Formula & Space group & Case & Method & Remark & Result \\
\hline
aqueous cleavage of the Si-O bond of Si(OH)2-O in the ring Si(OH)2O(Si(OH)2O)3 (a cluster model of SiO2) by HF with H3O⁺ & - & 3 further explicit waters, etchant at 1 mol/L, its parts already together, associative path & r²SCAN-D4/SMD//B3LYP-D4 & this method missed its lab check & Gibbs energy of activation at 25 °C taken as the largest increase from the reactants or any preceding minimum 39.9 kJ mol⁻¹; log10 of the pseudo-first-order Eyring rate constant per bond in s⁻¹ at 25 °C and 1 mol/L preassociated etchant 5.8 \\
rhombohedral aluminium fluoride & - & Y on the Al site (Y$_\text{Al}$) & DFT-r2SCAN & - & number of unpaired electrons in the +1 charge state 1; number of unpaired electrons in the 0 charge state 0.0 \\
dissociation of adsorbed SiF$_{3}$CH$_{3}$ into SiF$_{2}$CH$_{3}$* and F* on Si-terminated Mo$_{3}$Si(110) & - & - & harmonic transition-state theory on RPBE//rev-vdW-DF2 & - & log10 of the site-normalized backward rate constant in s⁻¹ at unit coverages, 300 °C 3.3; log10 of the reaction probability per gas-surface collision at 300 °C -15.0 \\
gas-phase addition reaction of WOF$_{4}$ with CH$_{3}$OH giving W(CH$_{3}$O)(OH)F$_{4}$ & - & - & transition-state theory with Eckart tunneling on PBE0-D3(BJ)//ωB97X-D3(BJ) (ωB97X-V for some structures) & not checked against measurements; may be far slower at low pressure & log10 k$_{HPL}$ at 100 °C (k in cm³/molecule/s) -19.6; log10 k$_{HPL}$ at 200 °C (k in cm³/molecule/s) -18.6; log10 k$_{HPL}$ at 300 °C (k in cm³/molecule/s) -17.8; log10 k$_{HPL}$ at 400 °C (k in cm³/molecule/s) -17.3 \\
ligand-exchange pathway from MoCl$_{4}$ + Si$_{2}$H$_{6}$ to MoHCl$_{3}$ + SiH$_{3}$SiH$_{2}$Cl in the gas phase & - & - & ωB97M-V//ωB97X-D3(BJ) & not checked against measurements & TS enthalpy relative to isolated reactants (triplet surface, T = 298 K) 88.7 kJ mol⁻¹ \\
gas-phase electron-impact dissociative ionization e + C$_{2}$H$_{2}$ → CH⁺ + CH + 2e & - & parent molecule: acetylene & r²SCAN-D4//ωB97X-D3(BJ) & - & thermochemical onset at 0 K 20.95 eV \\
In-Ga-O in the amorphous phase (In:Ga at. ratio 3:1) & - & O atom (bonded to 2 In and 2 Ga at 1.88 to 2.31 Å), defect-free, quenched sample 1 & HSE06 on r²SCAN geometries & such values missed their lab check; a learned potential made the glass & ¹⁷O QCC (C_Q) 2.72 MHz \\
clean Si(001)-2×1 & - & band of the Si-P stretch of PH2 bonded to Si (mixed with the motion of the slab's own bonds; one mode per cell) at the reacting site after the step PH3(g) → PH2* + H* (at the two atoms of one dimer (bare Si and bare Si)), 2.4 nm² cell & r²SCAN+rVV10 & not checked against measurements; this method's intensities are noisy on Si and Ge, and weak ones by twofold or more; the product may have lower forms & IR band intensity per simulation cell (electric field along the surface normal) 2.1 km/mol \\
the gas-phase reaction Bi(NEt2)3 → Bi(NHEt)(NEt2)2 + C2H4 & - & - & transition-state theory on r²SCAN-D4//PBE0-D3(BJ) & not checked against measurements & common logarithm of the unimolecular rate coefficient in the high-pressure limit (s⁻¹), 200 °C -12.8; common logarithm of the unimolecular rate coefficient in the high-pressure limit (s⁻¹), 300 °C -8.3; common logarithm of the unimolecular rate coefficient in the high-pressure limit (s⁻¹), 400 °C -5.0 \\
isolated Cl⁰–V⁰ atom pair & - & lowest electronic state found, relative to the separate atoms & scalar-relativistic PBE0 & not checked against measurements & V(r = 1.8 Å) -2.371 eV; V(r = 2 Å) -3.962 eV \\
Ru(0001) with one top-layer Ru atom replaced by I & - & I relaxes off the site & RPBE on rescaled rev-vdW-DF2 geometries & the same calculation in rev-vdW-DF2 missed its lab check on pure metals & energy to replace one ruthenium atom with iodine, referred to gaseous HI less half a molecule of H$_{2}$ and to solid ruthenium -0.40 eV; seg. energy (ref. like site at depth 4.2 Å, negative favors this site) -4.59 eV \\
interstitial H in amorphous In-Ga-Zn oxide (In:Ga:Zn = 1:4:1) & - & 174-atom sample no. 2 & DD-PBE0 + transition-state theory with r²SCAN prefactors & a learned potential made the glass; the activation energy is too high, to judge by measurements & Arrhenius activation energy of the defect diffusivity (q = +1, 100–400 °C) 1.38 eV; log₁₀(D₀ / cm² s⁻¹) for charge state +1, 100–400 °C -1.8 \\
interface-adjacent O vacancy for o-Hf$_{0.5}$Zr$_{0.5}$O$_{2}$(100) on a-SiO$_{2}$ & - & 5.9 Å into the orthorhombic Hf0.5Zr0.5O2 from interface 1, at a site bonded to 1 Hf + 2 Zr, Fermi level at the VBM of orthorhombic Hf0.5Zr0.5O2, against O2 molecules & HISS & one site in one model; not checked against measurements & E^f (q = +2) -2.10 eV; E^f (q = +1) 2.15 eV; E^f (q = 0) 6.88 eV; E^f (q = -1) 12.68 eV; E^f (q = -2) 18.63 eV \\
the aqueous cleavage of the Si-Sn bond of Si(OH)3-SnH3 (a cluster model of SiGeSn) by F⁻ & - & 3 further explicit waters, etchant at 1 mol/L, associative path & PBE0-D3(BJ)/SMD//B3LYP-D4 & this method missed its lab check & Gibbs energy of activation at 25 °C taken as the largest increase from the reactants or any preceding minimum 39.8 kJ mol⁻¹; common logarithm of the transition-state theory (TST) rate per bond per second in 1 molar etchant at 25 °C 5.8 \\
Ta$_{3}$Al$_{2}$C & #213 & r2SCAN structure & HSE06 + Boltzmann transport with a constant relaxation time & the same calculation in r2SCAN missed its lab check on Hall coefficients for a constant mean free path & weak-field ordinary Hall coefficient at 295 K -8.68 ×10⁻¹⁰ m³/C \\
ionizing collision of an electron with a free SiFClI$_{2}$ molecule producing SiClI$_{2}$ + F⁺ + 2e & - & - & PBE0-D3(BJ)//ωB97X-D3(BJ) & not checked against measurements & thermochemical onset at 0 K 23.45 eV \\
a-InGaZnO (In:Ga:Zn = 3:1:1) & - & O atom (bonded to 4 In; 2.87 Å from the defect) at an O vacancy holding two H (charge +2; as one H on metal and a hydroxyl; the missing O was bonded to 3 In and 1 Ga; nearest metals Ga at 1.7 Å, In at 2.3 Å, In at 2.6 Å, In at 2.9 Å and In at 3.3 Å) & HSE06 on r²SCAN geometries & such values missed their lab check; a learned potential made the glass & ¹⁷O QCC (C_Q) 3.56 MHz \\
YAl3N4 & Cm & Fe on Y's site, an ordered alloy & DFT-HSE06 & - & nearest-neighbor Fe-N distance (charge state +1) 1.83 Å; displacement of Fe from the lattice site in charge state +1 0.04 Å; nearest-neighbor Fe-N distance (charge state 0) 1.92 Å; displacement of Fe from the lattice site in charge state 0 0.04 Å; nearest-neighbor Fe-N distance (charge state -1) 2.00 Å; displacement of Fe from the lattice site in charge state -1 0.06 Å \\
the reaction H2* + F* → HF* + H* on Al/Rh-terminated RhAl(110) & - & - & harmonic transition-state theory on rev-vdW-DF2 & this method missed its lab check on barriers & 200 °C forward rate constant per site at unit coverages, log10(k/s⁻¹) 5.5; 300 °C forward rate constant per site at unit coverages, log10(k/s⁻¹) 6.8; 400 °C forward rate constant per site at unit coverages, log10(k/s⁻¹) 7.7; log10 of the site-normalized backward rate constant in s⁻¹ at unit coverages, 300 °C 11.8 \\
the reaction SiHN(C(CH3)(NCH3))(CH3)* → SiN(C(CH3)(NCH3))(CH3)* + H* on Si-terminated CoSi2(111) & - & - & RPBE//rev-vdW-DF2 & - & activation energy (E$_{a}$) relative to the adsorbed reactant state 1.04 eV \\
short-circuited capacitor of tetragonal P4mm BaTiO$_{3}$(001) with TiC(001) electrodes & - & 16 cation planes thick, ending in TiO2 below and BaO above, rock-salt TiC strained to fit the film, abrupt single-domain model, polarized toward the top interface & TASK on r²SCAN+rVV10 geometries & the same calculation in HSE06 missed its lab check; the electrode is strained by up to 8.2% & electron Schottky barrier height with polarization pointing away from the interface 0.86 eV; electron barrier height for polarization directed toward the interface 0.44 eV; hole Schottky barrier height with polarization pointing away from the interface 1.76 eV; hole injection barrier at the electrode to which the polarization points 2.18 eV \\
perovskite SrHfO$_{3}$:Al,F (1 Al_Hf + 1 F_O per 8 f.u.) & - & lowest arrangement found, stress-free, space group P1 & r²SCAN+rVV10 & not checked against measurements & average Sr–ligand bond length 2.708 Å; shortest Sr bond length 2.481 Å; ECN of Sr 8.8; largest deviation of Sr from its ideal lattice site 0.15 Å; average Hf–ligand bond length 2.068 Å; shortest Hf bond length 1.969 Å \\
C2H2 adsorbed on Si-terminated C54-TiSi2(111) & - & - & rev-vdW-DF2 & - & d(C_ads–Si_surf), shortest 1.85 Å; d(C_ads–Ti_surf), shortest 2.42 Å; carbon–hydrogen bond length in the adsorbate 1.10 Å; C–C bond length in the adsorbate 1.39 Å \\
gas-phase reaction Ga(tBu)Cl2 → GaCl2 + tBu & - & - & a collision-limit estimate on ωB97M-V//PBE0-D3(BJ) & not checked against measurements & log₁₀ of the upper-bound high-pressure-limit rate coefficient in s⁻¹ at 200 °C -10.2; log₁₀ of the upper-bound high-pressure-limit rate coefficient in s⁻¹ at 300 °C -5.0; log₁₀ of the upper-bound high-pressure-limit rate coefficient in s⁻¹ at 400 °C -1.4 \\